First-principles data

Formula; System; Theory; Remark; Result
F on O's site in amorphous InGaZnO4; at an O site originally bonded to Ga at 1.85 Å, Ga at 1.86 Å, Zn at 2.11 Å; r2SCAN; "a learned potential made the glass; not checked against measurements; one site in one model; includes a lasting rearrangement of the glass"; (+/−) charge transition level below the CBM -0.19 eV
N on O's site in amorphous In-Ga-Zn oxide (In:Ga:Zn = 5:1:6); at an O site originally bonded to In at 2.03 Å, Zn at 2.05 Å, In at 2.09 Å, Zn at 2.44 Å; HSE06 (relaxed in HSE06); "a learned potential made the glass; not checked against measurements, and a related check on crystals missed; one site in one model"; "(+/0) charge transition level below the CBM 0.15 eV; (0/−) charge transition level below the CBM 0.52 eV; (+/−) charge transition level above the VBM 1.92 eV; (+/0) charge transition level above the VBM 2.10 eV; (0/−) charge transition level above the VBM 1.74 eV"